Calculated properties

1. amorphous In-Ga-Zn oxide (In:Ga:Zn = 1:1:4), O atom (bonded to 1 Ga and 2 Zn; 3.66 Å from the defect) at an O vacancy (charge +2; the missing O was bonded to 1 In and 3 Zn; nearest metals Zn at 1.9 Å, Zn at 2.1 Å, In at 2.2 Å, Zn at 2.5 Å and Zn at 3.6 Å): LAK on r²SCAN geometries (remark: such values missed their lab check; a learned potential made the glass; the sign means little, as η is near 1) ¹⁷O C_Q 4.49 MHz
2. SiCl2(CH3)2* → SiCl2CH3* + CH3* on W(110): optB88-vdW//rev-vdW-DF2 (remark: the same calculation in rev-vdW-DF2 missed its lab check; a lower path, on which other bonds change too, may exist) intrinsic activation energy of the surface step, from the adsorbed reactant 1.00 eV, transition-state energy referenced to the vapour-phase reactant 0.26 eV
3. monoclinic P21/c ZrO2 with 3.12% cation-site Sr doping and 1.56% of O sites vacant for charge compensation, in-plane lattice fixed to the polar phase's (001) plane at 0% biaxial strain, most stable orientation of this phase, one Zr31SrO63 special quasirandom structure: DFT-r2SCAN (remark: not checked against measurements) relative energy with respect to the ferroelectric Pca2_1 film -31.3 meV per formula unit
4. gas-phase reaction Sn(NMe2)2(OiPr)2 → Sn(NMe2)2(OiPr) + OiPr: ωB97M-V//PBE0-D3(BJ) (remark: not checked against measurements) bond dissociation enthalpy (BDE) at 298 K 321.0 kJ/mol, ΔGr at 298 K and 1 bar 261 kJ/mol, ΔGr at 500 K and 1 bar 218 kJ/mol, ΔGr at 700 K and 1 bar 175 kJ/mol
5. uptake of one C6H6O2 molecule by [Sn(OH)4(H2O)2](aq) to produce [Sn(C6H4O2)(OH)2(H2O)2](aq) with loss of 2 H2O, ligand, in any protonation state: catecholate: DLPNO-CCSD(T)/CBS//B3LYP-D4 plus ωB97M-V/SMD solvation with no outer waters (remark: not checked against measurements, and ωB97M-V/SMD's mean absolute error on binding constants is 8.1 log units) logarithm of the equilibrium constant (log_10 K) at 25 °C 6.1
6. Mg-Ta co-doped wurtzite AlN with 25% Mg and 12.5% Ta on the cation sites, (0001) film, equibiaxial strain -1%, one SQS realization, cell contents Al30Mg12Ta6N48: DFT-r2SCAN (remark: not checked against measurements) static dielectric tensor component ε11 = ε22 at constant strain (3 ∥ c) 8.76, low-frequency dielectric constant for E ∥ c, clamped cell 10.82
7. gas-phase reaction Mo(CH2CHCH2)Cp(CO)2 → Mo(CH2CHCH2)Cp(CO) + CO: CCSD(T)//PBE0-D3(BJ) (remark: the same calculation in ωB97M-V missed its lab check; a ground state's spin is unsure) enthalpy of reaction at 298 K 197.8 kJ/mol
8. second intermediate in the aqueous oxidation of the Si-Ge bond of Si(GeH3)2(OH)-GeH3 (a cluster model of SiGe) by H2O2, 3 further explicit waters, etchant at 1 mol/L, multistep oxidation; at this point: adduct: B3LYP-D4/C-PCM distance between the central Si and the leaving Ge 2.497 angstrom
9. two-atom system of uncharged Br and Ta in free space, sign convention: + for a positive Ta end, state: lowest found: scalar-relativistic r²SCAN dipole at 1.4 Å internuclear separation -0.09 D, dipole at 1.5 Å internuclear separation 0.11 D, dipole at 1.6 Å internuclear separation 0.18 D, dipole at 1.8 Å internuclear separation 0.18 D, dipole at 2 Å internuclear separation 0.83 D, dipole at 2.2 Å internuclear separation 1.59 D
10. adsorbed C6H6 on Si-terminated C54-TiSi2(111): detailed balance with unit sticking on rev-vdW-DF2 (remark: this method missed its lab check on binding energies) log10 k_des(200 °C) in s⁻¹ 10.6, log10 k_des(300 °C) in s⁻¹ 11.3, log10 k_des(400 °C) in s⁻¹ 11.8
11. amorphous In-Ga-Zn oxide (In:Ga:Zn = 5:1:3), O atom (bonded to 2 In, 1 Ga and 1 Zn; 3.95 Å from the defect) at interstitial H (charge -1; as H on metal; nearest metals In at 1.9 Å, In at 1.9 Å, In at 2.5 Å, In at 2.8 Å and Zn at 3.3 Å): LAK on r²SCAN geometries (remark: such values missed their lab check; a learned potential made the glass; usually not the lowest form at this charge) ¹⁷O C_Q -2.59 MHz
12. H_i in a-Ga-Zn-O (Ga:Zn = 1:2), mean value over the sites: DFT-r2SCAN (remark: a learned potential made the glass; not checked against measurements) lowest single-hop barrier for proton transfer to another O, charge +1 0.60 eV
13. α-quartz silica, point defect As_{O}, optimal growth conditions for doping, As at -0.09 eV and O at -4.45 eV on a chemical-potential scale where the pure elements are 0: r²SCAN with HSE06 band edges (remark: not converged with the cell's size; not checked against measurements) defect formation energy of the +1 charge state for EF at the valence band edge 0.30 eV, defect formation energy of the 0 charge state for EF at the valence band edge 2.79 eV, defect formation energy of the -1 charge state for EF at the valence band edge 7.97 eV, midgap formation energy 2.79 eV
14. perovskite SrTiO3 supercell of 8 formula units with 2 Ti replaced by Sc and 1 O removed, lowest-energy configuration found, zero stress, space group P1, pseudocubic axes with a ≤ b ≤ c: r²SCAN+rVV10 (remark: not checked against measurements; the cell is polar, so this may be a frozen ferroelectric's response; omits the quantum motion that keeps real SrTiO3 non-polar; includes local shifts around the defects) point-charge polarization with formal ionic charges 6.2 μC/cm2
15. the gas-phase dissociative electron attachment e⁻ + Ta(NtBu)(NEt2)3 → Ta(NEt2)3⁻ + NtBu: B2GP-PLYP-D3(BJ)//ωB97X-D3(BJ) (remark: not checked against measurements; the double hybrid and the other functionals disagree; spin-contaminated; an electronic state is unsure) reaction threshold energy from thermochemistry at 0 K 7.07 eV
16. two-atom system of uncharged C and Ag in free space, pair energy minus the sum of the isolated-atom energies, lowest state found: scalar-relativistic Hartree-Fock (remark: not checked against measurements) interaction energy at a separation of 0.15 Å 9289.0 eV, interaction energy at a separation of 0.2 Å 5475.1 eV, interaction energy at a separation of 0.25 Å 3442.0 eV, interaction energy at a separation of 0.3 Å 2252.3 eV, interaction energy at a separation of 0.35 Å 1534.7 eV, interaction energy at a separation of 0.4 Å 1087.8 eV
17. (11 11 -1)/(115) asymmetric tilt interface between two fcc Ir grains in the Σ3 misorientation about [1-10]: LAK + Landauer transport (remark: the same calculation in r2SCAN missed its lab check; may include another fault beside the boundary) AR 0.340 fΩ m², mean electron reflectance with the (11 11 -1) grain as the incident side 39.9 %, mean electron reflectance with the (115) grain as the incident side 40.9 %, area-normalized Landauer conductance 1.186 ×10¹⁵ S/m²
18. rutile (titanium dioxide), point defect Cu_{Ti}, charge 0, spin 3/2, about C1 symmetry, nucleus: Ti with 6 O at 1.81 to 2.14 Å, 3.06 Å from the atom with the most spin: DD-PBE0 on HSE06 geometries (remark: a lower, rearranged state exists) ∫(ρ↑ − ρ↓) dV over the atom's Voronoi cell -0.018 electrons
19. gaseous [Cu(iPr-amd)]2, name: (N,N'-diisopropylacetamidinato)copper dimer: ωB97M-V//ωB97X-D3(BJ) Cu 3d character of the orbital vacated on vertical ionization 70 %, Cu 4s character of the orbital vacated on vertical ionization 15 %, N 2p character of the orbital vacated on vertical ionization 10 %, r.m.s. radius of the orbital that loses an electron on vertical ionisation 1.8 angstrom
20. B at the Σ3 (112)[1-10] twin (coherent, symmetric tilt) in bcc Mo, interstitial occupancy, solute areal density of 2.74×10¹⁴ cm⁻²: PBEsol + Landauer transport (remark: the same calculation in r2SCAN missed its lab check on pure metals' clean boundaries; may not be converged) ΔγGB (specific resistance change from the clean GB) 0.058 fΩ m², AR 0.706 fΩ m², ⟨R⟩, average electron reflection probability 46.7 %, area-normalized Landauer conductance 0.6609 ×10¹⁵ S/m²
21. bare amorphous InGaZnO4, surface Zn atom (bonded to 3 O, and to N of the adsorbate; 1.6 Å below the adsorbate-free surface's top heavy atom) beside reacted ZrCp(NMe2)3 (split into C9H17N2Zr (on O and Zn) and C2H6N (on Ga)), coverage 0.86 per nm²: r²SCAN on r²SCAN+rVV10 geometries (remark: one small patch, and a learned potential made the glass; other products may be lower) atoms-in-molecules (AIM) charge on Zn in the ground state 1.26 e, final-state Bader charge of Zn, including the core-hole charge 1.84 e
22. beryllium (No. 194), 1/3[2-1-10](0001) slip: PBEsol on r²SCAN geometries (remark: not checked against measurements) γ_usf, relaxed parallel as well as perpendicular to the slip plane 830 mJ/m²
23. gas-phase reaction IrCp(CO)(py) → IrCp(py) + CO, py: pyridine: ωB97M(2)//PBE0-D3(BJ) (remark: not checked against measurements) bond dissociation enthalpy (BDE) at 298 K 104.0 kJ/mol
24. Si3Ge (P-4m2) with Bi on 4.17% of the Si sites (1.5×10²¹ cm⁻³), ordered alloy, periodic array of neutral dopants, site beside 2 Si and 2 Ge, at the undoped r2SCAN lattice, site symmetry mm2, no spin-orbit coupling: HSE06 on r²SCAN geometries (remark: this method missed its lab check; another form is close in energy, and other methods may prefer it) optical effective mass of the undoped host in the rigid-band approximation at the same electron concentration 0.446 m0, bare plasma frequency ωp of the pristine host under rigid-band n-type doping to the same carrier density 2.16 eV